Ni5Al in Pmmn was studied in MEAM (force field) (remark: doubtful: it relaxed to a cell whose proportions differ from the given one's by over 8%), where its minimum optical phonon frequency ω$_{min}$ at the Γ point (imaginary modes negative) equals 132.2 cm⁻¹.